1. Hf3Pd4Si4 (Immm), on the lattice of Nb3Pd4Si4: DFT-r2SCAN B0 216 GPa
2. Zr3MoC4 (R-3m): PET-MAD-S 1.6 (machine-learned potential) B0 229 GPa
3. Ti5Zn3 (Cmmm): DFT-PBEsol B0 118 GPa
4. cubic Cd2AgSc (Fm-3m, no. 225): DFT-r2SCAN B0 81 GPa